First-principles data

* 1T-titanium(IV) telluride, atomically thin sheet, layer count 3: r2SCAN+D3(BJ) mean nearest-neighbour distance 2.764 angstrom, vertical distance between the top and bottom atoms 16.75 angstrom, average spacing between neighboring layers 6.656 angstrom
* TaNb2As (I-4), (110) facet, slab thickness = 14.5 Å: r2SCAN mean nearest-neighbour distance 2.624 angstrom, extent of the slab's atomic coordinates along the surface normal 12.86 angstrom, separation of the closest pair of atoms 2.575 angstrom